Calculated properties

When Cr$_{V}$ in O$_{5}$VY$_{2}$ (C2/c) (1 in 4) is calculated with HSE06, the theoretical width of the largest electronic gap close to E$_{F}$ is 2.750 eV, the theoretical electronic gap between occupied and empty levels is 2.750 eV, the total magnetic moment per cell is 5 Bohr magnetons and the maximum atom-resolved spin moment is 1.621 Bohr magnetons.